pristine NiSi(010) in the Pnma setting with b as the smallest lattice parameter, surface Ni atom (bonded to 4 Si, and to C and Zn of the adsorbate; 0.3 Å above the adsorbate-free surface's top heavy atom) beside intact adsorbed ZnEt2, adsorbed at a surface density of 0.44 × 10¹⁴ per cm²
functional: PBEsol ΔSCF on r2SCAN+rVV10 geometries
remark: its lab check passed, but had no case like this; the thin slab distorts; the surface is metastable, as it has a lower form; its calibration, in a metal, may not carry over; at best metastable, as a reacted form is lower
core-level Ni 2p3/2 binding energy (from the Fermi level, calibrated to one measured line): 853.06 eV